Simulation summary

crystal & space group & case & functional & result \\
\hline
ordered Al$_{1.5}$Ga$_{0.5}$O$_3$ & R3, No. 146 & - & PBEsol & formation energy -2.8 eV/atom \\
SnCl$_4$ & P2/c, No. 13 & - & PBEsol & calculated band gap 2.2 eV \\
Mo$_4$S$_3$ & R$\bar{3}$m, No. 166 & - & LDA & formation energy -0.2 eV/atom \\
InGa2AlO6 & R3 & +1.5% uniaxial strain along [1-100] & MACE-MPA-0 (machine-learned potential) & energy relative to the unstrained cell 1.684 meV/atom; uniaxial stress, positive in tension 3.429 GPa \\